DFT results

Hf-O bond scission by aqueous OH⁻ in HfF3-OSi(OH)3 (a model cluster for Hf silicate), 3 further explicit waters, etchant at 1 mol/L, hydrolysis / ωB97M-V/SMD//B3LYP-D4 (remark: this method missed its lab check; includes the metal's uptake of water; the metal may hold too few waters; forms with a further bridge, which can be much lower, were left out) / E_el(reactant complex) − E_el(separated reactants): -229.3 kJ/mol / ΔE_el(separated reactants → product complex): -207.0 kJ/mol
CH3CH(CH2)CH3 adlayer on the Al-terminated RuAl(100) surface, 1.07 nm² cell / optB88-vdW//rev-vdW-DF2 (remark: not checked against measurements; a forced packing, past saturation) / mean reaction energy per adsorbate for forming the adlayer from CH4(g) and H2(g), at 6.5 nm⁻²: 2.89 eV / mean reaction energy per adsorbate for forming the adlayer from CH4(g) and H2(g), at 8.4 nm⁻²: 4.97 eV
gaseous CHF2CF2CHF2, name: 1,1,2,2,3,3-hexafluoropropane / r²SCAN-D4//ωB97X-D3(BJ) (remark: this method's mean absolute error is over its lab check's limit) / ionisation energy (vertical): 11.67 eV
CNH* dissociation to CN* + H* at the (110) surface of tungsten / rev-vdW-DF2 / length of the breaking N-H bond in the transition state: 1.34 angstrom / ν_imag of the transition state (magnitude, slab frozen): 1236 1/cm / net Bader charge on the adsorbate in the activated complex: -1.24 e / zero-point energy contribution to the forward activation barrier: -0.17 eV
Si(001)-(2×1)-Cl surface with the in-plane lattice strained −3.0% from its unstrained value, reaction GeH4(g) + Cl* → H* + GeH3Cl(g) (exchange with a surface group; the two bonds swap partners) at a surface Si atom, 2.22 nm² cell / r²SCAN+rVV10 / TS distance between the H and Si atoms that become bonded: 1.58 angstrom / TS distance between the Ge and Cl atoms that become bonded: 2.56 angstrom / TS bond length of the H–Ge bond that is cleaved: 1.89 angstrom / TS bond length of the Si–Cl bond that is cleaved: 2.40 angstrom / lower limit of the transition-state imaginary frequency: 300 1/cm
polar orthorhombic HfO2 doped with 6.25% Ce (cation-site basis), dopant-ordered by filling adjacent cation planes perpendicular to the Pca2_1 c axis in turn, stress-free, Hf30Ce2O64 cell / DFT-LDA / average clamped static dielectric constant: 22.5 / clamped static relative permittivity along a (long axis): 20.1 / static dielectric tensor component ε_22 at constant strain: 24.5 / static dielectric constant along the polar c axis at fixed strain: 22.9
the reaction RuH2(PF3)* → RuH(PF3)* + H* on Ru(0001) / harmonic transition-state theory on RPBE//rev-vdW-DF2 (remark: a bond is so stretched that an adsorbate may be little more than its pieces; a ligand is bound by another atom than usual; the barrier may be too low, as DFT didn't follow the whole path) / log10 of the reverse rate constant in s⁻¹ at 300 °C, per site at unit coverages: 10.4
Nb2OsB2 (P4/mnc), r2SCAN structure / PBEsol + Boltzmann transport with a constant relaxation time (remark: the same calculation in r2SCAN missed its lab check on Hall coefficients for a constant mean free path) / 295 K ordinary Hall coeff. (low field, B along a, − for electrons, + for holes): 3.73 ×10⁻¹⁰ m³/C / ordinary part of the weak-field Hall coefficient at 295 K for H//c (R_H < 0 if electron-like): -5.99 ×10⁻¹⁰ m³/C / ordinary Hall coefficient R_0 in the weak-field limit at 295 K, averaged over directions (negative for electron-like carriers): 0.492 ×10⁻¹⁰ m³/C